DFT results

At the r2SCAN+rVV10 level, the orthorhombic Ag2SnTe2S(100) surface (No. 36) (top layer Te, then Ag, from the bulk band edges) shows an ionization energy of 5.06 eV.
At the r2SCAN+rVV10 level, the monoclinic CsSbSe2(100) surface (No. 14) (top layer Sb, then Se, from the bulk band edges) shows an electron affinity of 3.15 eV.
According to r2SCAN, the hexagonal La3IrAl3Si2(10-10) surface (No. 189) (top layer La, then Si) has a surface energy of 1.06 J/m².
According to r2SCAN, the cubic NdFe4Sb12(111) surface (No. 204) (top layer half a plane of Fe, then 3 Sb) has a mean surface energy of 0.87 J/m² and a mean tensile surface stress averaged over directions of 0.4 N/m.
At the HSE06 level, Si vacancy in chalcopyrite ZnSiAs2 (I-42d) (remark: further charges may be stable) shows a transition level above valence band (+2/+1) of 0.20 eV, a transition level below conduction band (+2/+1) of 1.57 eV, a transition level above valence band (+1/0) of 0.43 eV, a transition level below conduction band (+1/0) of 1.34 eV, a transition level above valence band (0/-3) of 1.25 eV and a transition level below conduction band (0/-3) of 0.51 eV.
At the r2SCAN level, the 6H-perovskite Ba3MgIr2O9(11-20) surface (top layer 3 O, then Ba3MgIr2O3) shows a work function of 4.58 eV.
At the r2SCAN level, the neutral germanium vacancy (VGe) in tetragonal SnGe2Si (No. 122) (Ge-rich) shows a unrelaxed formation energy of 3.51 eV and a change of net moment of 0.0 μB.
According to r2SCAN+rVV10, the monoclinic SrPd2Bi2(010) surface (No. 11) (top layer SrPd2Bi2, then SrPd2Bi2) has a tensile surface stress averaged over directions of 2.2 N/m.
According to r2SCAN, the rhombohedral Ti2FeNiSb2(0001) surface (No. 160) (top layer Sb, then Ni, from the bulk band edges) has an electron affinity of 4.05 eV.
At the HSE06 level, Mg vacancy in BiMg2O2(PO4) (Pnma) (site 4c at 0.41 0.25 0.8) (remark: further charges may be stable) shows a transition level above valence band (+2/+1) of 0.96 eV, a transition level below conduction band (+2/+1) of 4.13 eV, a transition level above valence band (+1/-2) of 1.34 eV and a transition level below conduction band (+1/-2) of 3.74 eV.
At the r2SCAN level, the tetragonal SrAgTeF(100) surface (No. 129) (top layer SrAgTeF, then SrAgTeF) shows a computed gap at face of 1.19 eV.
At the DD-RSH-CAM level, aluminum at the titanium position (AlTi) in rhombohedral barium fluorotitanate (No. 166) (remark: further charges may be stable) shows a transition level above valence band (+1/0) of 2.80 eV, a transition level below conduction band (+1/0) of 7.80 eV, a transition level above valence band (0/-1) of 3.92 eV and a transition level below conduction band (0/-1) of 6.68 eV.